| Crystal | Case | Functional | Remark | Combined IAO charge of all outer-sphere H2O molecules [e] |
|---|---|---|---|---|
| aqueous-phase [Nb(O2)2(OH)(H2O)3] | dodecahedral, singlet, ligand bound by 4 O; ligand, in any protonation state: peroxide | ωB97M-V/SMD//B3LYP-D4 with 12 explicit outer waters | - | 0.26 |
| [Ga(CH5N)(H2O)5]3+ in water | octahedral, singlet, ligand bound by 1 amine N; ligand, in any protonation state: methylamine | ωB97M-V/SMD//B3LYP-D4 with 12 explicit outer waters | - | 0.91 |
| aqueous-phase [MoOCl(OH)2(H2O)2] | octahedral, doublet | ωB97M-V/SMD//B3LYP-D4 with 12 explicit outer waters | - | 0.17 |
| [Cu(C5H7NO4)(H2O)]− in water | T-shaped, singlet, ligand bound by 1 amine N and 1 carboxyl O; ligand, in any protonation state: L-glutamate | ωB97M-V/SMD//B3LYP-D4 with 12 explicit outer waters | - | -0.41 |
| aqueous-phase [TeF4(H2O)] | square pyramidal, singlet | ωB97M-V/SMD//B3LYP-D4 with 12 explicit outer waters | - | 0.15 |
| [Co(N2H4)(H2O)5]2+ in water | octahedral, quartet, ligand bound by 1 amine N; ligand, in any protonation state: hydrazine | ωB97M-V/SMD//B3LYP-D4 with 12 explicit outer waters | - | 0.37 |
| aqueous species Ga(H3SiO4)2(H2O)4⁺ | octahedral, singlet, ligand bound by 2 O, protonated at O ×6; ligand, in any protonation state: silicate | ωB97M-V/SMD//B3LYP-D4 with 12 explicit outer waters | - | 0.57 |
| [NiF4(H2O)2]2- (solvent: water) | octahedral, triplet | ωB97M-V/SMD//B3LYP-D4 with 12 explicit outer waters | a species may have a lower form | -0.53 |
| [Fe(C2H8N2)2(H2O)2]3+ in water | octahedral, doublet, ligand bound by 4 amine N; ligand, in any protonation state: ethylenediamine | ωB97M-V/SMD//B3LYP-D4 with 12 explicit outer waters | - | 0.54 |
| aqueous-phase [Ce(HO2)2(OH)(H2O)3] | capped trigonal prismatic, doublet, ligand bound by 2 O and 1 OH, protonated at O and coordinated O; ligand, in any protonation state: peroxide | ωB97M-V/SMD//B3LYP-D4 with 12 explicit outer waters | - | -0.13 |
| aqueous-phase [SbF3(H2O)2] | roughly square pyramidal, singlet | ωB97M-V/SMD//B3LYP-D4 with 12 explicit outer waters | - | 0.18 |
| aqueous species Hg(NH3)(OH)(H2O)2⁺ | seesaw, singlet | ωB97M-V/SMD//B3LYP-D4 with 12 explicit outer waters | - | 0.12 |
| aqueous [Ga(C2H6O7P2)(H2O)4]⁺ | octahedral, singlet, ligand bound by 2 phosphoryl O, protonated at alcohol O and phosphoryl O ×2; ligand, in any protonation state: 1-hydroxyethane-1,1-diphosphonate | ωB97M-V/SMD//B3LYP-D4 with 12 explicit outer waters | - | 0.58 |
| aqueous species Zn(CHO2)(H2O)5⁺ | octahedral, singlet, ligand bound by 1 carboxyl O; ligand, in any protonation state: formate | ωB97M-V/SMD//B3LYP-D4 with 12 explicit outer waters | - | 0.36 |
| [CrOF5]− in water | octahedral, singlet | ωB97M-V/SMD//B3LYP-D4 with 12 explicit outer waters | - | -0.14 |
| aqueous [Zn(H2PO2)(H2O)5]⁺ | octahedral, singlet, ligand bound by 1 O; ligand, in any protonation state: hypophosphite | ωB97M-V/SMD//B3LYP-D4 with 12 explicit outer waters | - | 0.14 |
| [MoF2(OH)2(H2O)2]− in water | octahedral, quartet | ωB97M-V/SMD//B3LYP-D4 with 12 explicit outer waters | - | -0.30 |
| aqueous species Ga(H2P2O7)(H2O)4⁺ | octahedral, singlet, ligand bound by 2 phosphoryl O, protonated at phosphoryl O ×2; ligand, in any protonation state: pyrophosphate | ωB97M-V/SMD//B3LYP-D4 with 12 explicit outer waters | - | 0.62 |
| [Ni(C10H12N2O8)(H2O)]2- (solvent: water) | octahedral, triplet, ligand bound by 2 amine N and 3 carboxyl O; ligand, in any protonation state: ethylenediaminetetraacetate | ωB97M-V/SMD//B3LYP-D4 with 12 explicit outer waters | a species may have a lower form | -0.61 |
| aqueous-phase [RuO2F(OH)(H2O)] | trigonal bipyramidal, triplet | ωB97M-V/SMD//B3LYP-D4 with 12 explicit outer waters | - | 0.23 |
| aqueous [Ce(C5H7O2)(OH)(H2O)5]⁺ | dodecahedral, doublet, ligand bound by 2 carbonyl O; ligand, in any protonation state: acetylacetonate | ωB97M-V/SMD//B3LYP-D4 with 12 explicit outer waters | - | 0.07 |
| [Y(HO2)(H2O)6]2+ in water | dodecahedral, singlet, ligand bound by 1 O and 1 OH, protonated at coordinated O; ligand, in any protonation state: peroxide | ωB97M-V/SMD//B3LYP-D4 with 12 explicit outer waters | - | 0.51 |
| aqueous-phase [Cu(C2F3O2)(H2O)3] | tetrahedral, singlet, ligand bound by 1 carboxyl O; ligand, in any protonation state: trifluoroacetate | ωB97M-V/SMD//B3LYP-D4 with 12 explicit outer waters | - | 0.05 |
| [Hf(C2H3O2)(OH)(H2O)4]2+ in water | pentagonal bipyramidal, singlet, ligand bound by 2 carboxyl O; ligand, in any protonation state: acetate | ωB97M-V/SMD//B3LYP-D4 with 12 explicit outer waters | - | 0.68 |